Calculated properties

monoclinic Ba2Pt2GaSn3 (#8) by r²SCAN -> E_form -0.81 eV atom⁻¹
rhombohedral magnesium nitride chloride (#166) by r²SCAN -> E_form -1.38 eV atom⁻¹
La2PS (R-3m) by r²SCAN+rVV10 -> E_form -2.20 eV atom⁻¹
tetragonal LaIrAl6 (#123) by r²SCAN -> E_form -0.60 eV atom⁻¹
tetragonal Y2Rh5ZnGa2 (#127) by r²SCAN -> E_form -0.76 eV atom⁻¹
triclinic Ag5HgCl12 (#2) by r²SCAN+rVV10 -> E_form -0.60 eV atom⁻¹
LaScGa4 (P6/mmm) by r²SCAN -> E_form -0.67 eV atom⁻¹
orthorhombic SrCaSn (#62) by r²SCAN -> E_form -0.81 eV atom⁻¹
monoclinic Y6Ge2SbTe3 (#12) by r²SCAN+rVV10 -> E_form -1.48 eV atom⁻¹
rhombohedral CoFe3Cr2(PO4)6 (#146) by r²SCAN+U -> E_form -2.20 eV atom⁻¹
orthorhombic C4H10I3NOPb (#19) by r²SCAN+rVV10 -> E_form -0.36 eV atom⁻¹
rhombohedral K2LiMoCl6 (#166) by r²SCAN+U+rVV10 -> E_form -1.86 eV atom⁻¹
orthorhombic MnPd4Au (#65) by r²SCAN -> E_form -0.28 eV atom⁻¹
LaGa (P212121) by r²SCAN -> E_form -0.65 eV atom⁻¹
tetragonal Hf2TaAg (#123) by r²SCAN -> E_form 0.02 eV atom⁻¹
orthorhombic C13H10Br2N2O (#18) by r²SCAN+rVV10 -> E_form -0.09 eV atom⁻¹
orthorhombic Sc2RhPd5 (#55) by r²SCAN -> E_form -0.79 eV atom⁻¹
Ba2Cd(OH)6 (P21/c) by r²SCAN -> E_form -1.70 eV atom⁻¹
Sc4Rh12P (Im-3m) by r²SCAN -> E_form -0.76 eV atom⁻¹
Tl2PbCeI8 (P2/m) by r²SCAN+rVV10 -> E_form -0.91 eV atom⁻¹
monoclinic Tl2PaPuS4 (#10) by r²SCAN+rVV10 -> E_form -1.42 eV atom⁻¹
cubic U3Bi4 (#220) by r²SCAN+rVV10 -> E_form -0.30 eV atom⁻¹; vs experiment: formation enthalpy = -267 kJ/mol (298 K)
KBaGaF6 (P312) by r²SCAN -> E_form -3.36 eV atom⁻¹
hexagonal CeIr5 (#191) by r²SCAN -> E_form -0.38 eV atom⁻¹